With r2SCAN+rVV10, we obtain for trigonal AlSi8S [P-3m1] (temperature: 300) a lattice thermal conductivity in its best direction at 300 K by the Boltzmann equation in r2SCAN of 55.18 W/(m K), a mean lattice thermal conductivity with one isotope of each element at 300 K by the Boltzmann equation in r2SCAN of 40.09 W/(m K), a share of the heat-carrying phonons' scattering that is by four-phonon collisions at 300 K by the Boltzmann equation in r2SCAN of 6.4 %, a free path beyond which half of the heat is carried at 300 K by the Boltzmann equation in r2SCAN of 95.0 nm, a lattice thermal conductivity along a at 300 K by the Boltzmann equation in r2SCAN of 55.18 W/(m K) and a lattice thermal conductivity along b at 300 K by the Boltzmann equation in r2SCAN of 55.18 W/(m K).

Calculations on orthorhombic HfSnO4 [Cmmm] (temperature: 300) with r2SCAN yield a lattice thermal conductivity in its best direction at 300 K by the Boltzmann equation in r2SCAN of 46.20 W/(m K), a mean lattice thermal conductivity with one isotope of each element at 300 K by the Boltzmann equation in r2SCAN of 33.29 W/(m K), a share of the heat-carrying phonons' scattering that is by four-phonon collisions at 300 K by the Boltzmann equation in r2SCAN of 3.9 %, a free path beyond which half of the heat is carried at 300 K by the Boltzmann equation in r2SCAN of 74.4 nm, a lattice thermal conductivity along a at 300 K by the Boltzmann equation in r2SCAN of 25.04 W/(m K) and a lattice thermal conductivity along b at 300 K by the Boltzmann equation in r2SCAN of 26.81 W/(m K).

Calculations on monoclinic Au2SbAsTe2 [P21/c] (temperature: 300) with r2SCAN+rVV10 yield a lattice thermal conductivity in its best direction at 300 K by the Boltzmann equation in r2SCAN of 3.62 W/(m K), a mean lattice thermal conductivity with one isotope of each element at 300 K by the Boltzmann equation in r2SCAN of 2.55 W/(m K), a share of the heat-carrying phonons' scattering that is by four-phonon collisions at 300 K by the Boltzmann equation in r2SCAN of 8.7 %, a free path beyond which half of the heat is carried at 300 K by the Boltzmann equation in r2SCAN of 53.0 nm, a lattice thermal conductivity along a at 300 K by the Boltzmann equation in r2SCAN of 2.81 W/(m K) and a lattice thermal conductivity along b at 300 K by the Boltzmann equation in r2SCAN of 1.32 W/(m K).

Calculations on orthorhombic LaScSe3 [Pnma] (temperature: 300) with r2SCAN yield a lattice thermal conductivity in its best direction at 300 K by the Boltzmann equation in r2SCAN of 1.87 W/(m K), a mean lattice thermal conductivity with one isotope of each element at 300 K by the Boltzmann equation in r2SCAN of 1.61 W/(m K), a share of the heat-carrying phonons' scattering that is by four-phonon collisions at 300 K by the Boltzmann equation in r2SCAN of 11.8 %, a free path beyond which half of the heat is carried at 300 K by the Boltzmann equation in r2SCAN of 14.5 nm, a lattice thermal conductivity along a at 300 K by the Boltzmann equation in r2SCAN of 1.87 W/(m K) and a lattice thermal conductivity along b at 300 K by the Boltzmann equation in r2SCAN of 1.52 W/(m K).

With r2SCAN+rVV10, we obtain for cubic HgIn2O4 [Fd-3m] (temperature: 300, grain: 20) a lattice thermal conductivity in its best direction at 300 K by the Boltzmann equation in r2SCAN of 4.13 W/(m K), a mean lattice thermal conductivity with one isotope of each element at 300 K by the Boltzmann equation in r2SCAN of 4.15 W/(m K), a share of the heat-carrying phonons' scattering that is by four-phonon collisions at 300 K by the Boltzmann equation in r2SCAN of 13.1 %, a free path beyond which half of the heat is carried at 300 K by the Boltzmann equation in r2SCAN of 7.9 nm, a lattice thermal conductivity along a at 300 K by the Boltzmann equation in r2SCAN of 4.13 W/(m K) and a lattice thermal conductivity along b at 300 K by the Boltzmann equation in r2SCAN of 4.13 W/(m K).

With r2SCAN, we obtain for zinc-blende silicon carbide a lattice thermal conductivity in its best direction at 300 K by the Boltzmann equation in r2SCAN of 491.53 W/(m K).

With r2SCAN, we obtain for Ga3AlN4 [Pmn21] (temperature: 300) a lattice thermal conductivity in its best direction at 300 K by the Boltzmann equation in r2SCAN of 134.01 W/(m K), a mean lattice thermal conductivity with one isotope of each element at 300 K by the Boltzmann equation in r2SCAN of 141.55 W/(m K), a share of the heat-carrying phonons' scattering that is by four-phonon collisions at 300 K by the Boltzmann equation in r2SCAN of 2.9 %, a free path beyond which half of the heat is carried at 300 K by the Boltzmann equation in r2SCAN of 639.4 nm, a lattice thermal conductivity along a at 300 K by the Boltzmann equation in r2SCAN of 133.25 W/(m K) and a lattice thermal conductivity along b at 300 K by the Boltzmann equation in r2SCAN of 128.49 W/(m K).

With r2SCAN, we obtain for orthorhombic BeSiO3 [Aem2] (temperature: 300) a lattice thermal conductivity in its best direction at 300 K by the Boltzmann equation in r2SCAN of 43.58 W/(m K), a mean lattice thermal conductivity with one isotope of each element at 300 K by the Boltzmann equation in r2SCAN of 35.44 W/(m K), a share of the heat-carrying phonons' scattering that is by four-phonon collisions at 300 K by the Boltzmann equation in r2SCAN of 8.3 %, a free path beyond which half of the heat is carried at 300 K by the Boltzmann equation in r2SCAN of 121.7 nm, a lattice thermal conductivity along a at 300 K by the Boltzmann equation in r2SCAN of 27.03 W/(m K) and a lattice thermal conductivity along b at 300 K by the Boltzmann equation in r2SCAN of 35.27 W/(m K).